Computed values

According to GGA-PBEsol, MoHfLi₂O₆ (R3) (remark: doubtful) has an average electron effective mass of 1.31 m0.
At the GGA-PBE level, corundum-type In₂O₃ (remark: doubtful) shows a hole effective mass (harmonic mean over directions) of 1.671 m0.
According to PET-OMAD-S (machine-learned potential), AlWCN (P3m1) has a frequency of the lowest Γ-point optical mode (negative values denote imaginary frequencies) of 109.7 cm-1.
According to GGA-PBE, CrSi (P6₃/mmc) (spins alternating (11-20) planes) has a density of states within about 0.4 eV of the Fermi energy of 0.826 states/eV per atom, a largest on-site spin moment of 1.375 μ_B and an E − E(FM start) of 20.32 meV per Cr atom.